{"compound": "H transfer from adsorbed HCOOH to the surface, leaving adsorbed COOH, on Rh(111) already bearing 1.9 MeCp ligands per square nanometer", "system": "1.57 nm² cell", "method": "RPBE//rev-vdW-DF2", "reverse activation barrier from the separately adsorbed products [eV]": 0.92}
{"compound": "elementary step SiH4(ad) → SiH3(ad) + H(ad) on acac-modified Ir(111) (ligand density 1.9 nm⁻²)", "system": "1.61 nm² cell, acac: acetylacetonate", "method": "rev-vdW-DF2", "remark": "this method missed its lab check on clean surfaces' barriers; a bond is so stretched that an adsorbate may be little more than its pieces; the path may rise further; only an estimate, as no saddle converged", "reverse activation barrier from the separately adsorbed products [eV]": 2.51}
{"compound": "elementary step N2O(ad) → NO(ad) + N(ad) on acac-modified Mo(110) (ligand density 2.3 nm⁻²)", "system": "1.75 nm² cell, acac: acetylacetonate", "method": "r2SCAN+rVV10//rev-vdW-DF2", "remark": "the same calculation in rev-vdW-DF2 missed its lab check on clean surfaces' barriers; the layer has a lower arrangement that the search missed; the barrier may be too high, as the path starts above the reactants' lowest state; the layer rearranges into a higher form than its reference, and a lower one may exist", "reverse activation barrier from the separately adsorbed products [eV]": 2.96, "transition-state energy referenced to the vapor-phase reactant [eV]": -2.24}
{"compound": "the reaction SiH3Cl* → SiH3* + Cl* on Si-terminated PtSi(011) (axes b < a < c) precovered with 6.3 Cl per nm²", "system": "1.58 nm² cell", "method": "r2SCAN+rVV10//rev-vdW-DF2", "remark": "the same calculation in rev-vdW-DF2 missed its lab check on clean surfaces' barriers; the layer rearranges into a higher form than its reference, and a lower one may exist; the surface itself rearranges", "reverse activation barrier from the separately adsorbed products [eV]": 1.38}
{"compound": "elementary step Ru(C6H6)(chd)(ads) → Ru(cyclo[CCHCHCHCHCH])(chd)(ads) + H(ads) on CN-precovered Ru(0001) (2.5 CN per nm²)", "system": "1.59 nm² cell, chd: 1,3-cyclohexadiene", "method": "rev-vdW-DF2", "remark": "this method missed its lab check on clean surfaces' barriers; an adsorbate's ring lies on the surface, and has nearly left its metal", "reverse activation barrier from the separately adsorbed products [eV]": 3.59}
{"compound": "surface reaction SiCl2(ads) → SiCl(ads) + Cl(ads) on Co/Si-terminated CoSi(100) initially covered with 10.2 O adatoms per nm²", "system": "1.17 nm² cell", "method": "RPBE//rev-vdW-DF2", "remark": "the surface itself rearranges; the layer rearranges into a lower form than its reference; an adsorbed state may be short-lived; the saddle has no imaginary mode on a rigid slab; counts from the reactant's rearranged layer; may include a further rebuilding of the surface; the top lies below the separated reactants or products", "reverse activation barrier from the separately adsorbed products [eV]": 0.25}
{"compound": "the reaction HCl* → Cl* + H* on Ru/Si-terminated CsCl-type RuSi(110) precovered with 8.2 Cl per nm²", "system": "0.97 nm² cell", "method": "RPBE//rev-vdW-DF2", "remark": "the surface itself rearranges; the layer rearranges into a higher form than its reference, and a lower one may exist; the layer rearranges into a lower form than its reference; the layer has a lower arrangement that the search missed; the search may have missed a lower arrangement of the layer", "reverse activation barrier from the separately adsorbed products [eV]": 0.21}
{"compound": "surface reaction AlCl(a) → Al(a) + Cl(a) over Al/Rh-terminated RhAl(110) precovered by O at 8.9 per nm²", "system": "1.01 nm² cell", "method": "r2SCAN+rVV10//rev-vdW-DF2", "remark": "the same calculation in rev-vdW-DF2 missed its lab check on clean surfaces' barriers; the surface itself rearranges; the saddle has no imaginary mode on a rigid slab; the layer rearranges into a higher form than its reference, and a lower one may exist; may include a further rebuilding of the surface", "reverse activation barrier from the separately adsorbed products [eV]": 1.04}